Computed values

Formula; Symmetry; Case; Theory; Remark; Result; measured
SnSiSe2F2; Pmn21; -; rev-vdW-DF2; -; hole eff. mass (directional harmonic avg.) 1.162 mₑ; -
GaAl2As3; P3m1; -; PET-MAD-S 1.6 (machine-learned potential); -; mean atomic volume 22.9 Å³/atom; -
germylene; P2_12_12_1; -; r2SCAN+rVV10; -; mean atomic volume 12.3 Å³/atom; -
Cd2SSe; P-4m2; biaxially strained by +1.5% in the (001) plane; PBE0@PBE; -; calculated Eg 2.30 eV; -
Mo3Ga; Pm-3n; at the lattice parameters of Mn3Ga; PBEsol; -; density of states within about 0.2 eV of the Fermi energy 0.240 states/eV per atom; -
ZnCd; Fd-3m; -; r²SCAN; -; mean atomic volume 18.6 Å³/atom; -
WMoO6; P4mm; biaxially strained by +1.5% in the (001) plane; PBEsol; doubtful: the gap is so narrow that the bands may be crossed or inverted; calculated min. direct gap 0.139 eV; -
cubic strontium titanate; Pm-3m; biaxially strained by -1.6% in the (001) plane; GW (G0W0@PBE); -; calculated min. direct gap 3.753 eV; unstrained SrTiO3 (cubic perovskite, Pm-3m): smallest direct gap 3.75 eV (Γ-Γ)
HfSnS3Se; P3m1; -; rev-vdW-DF2; -; calculated Eg 0.43 eV; -
Bi3InSeTe5; Cm; -; LDA; -; heat of formation -0.23 eV per atom; -
ScGaO3; Pnma; -1.5% uniaxial strain along [001]; optB88-vdW; -; calculated Eg 4.14 eV; -
Ga2Al3P3As2; Cm; -; PBE; -; hole eff. mass (directional harmonic avg.) 0.239 mₑ; -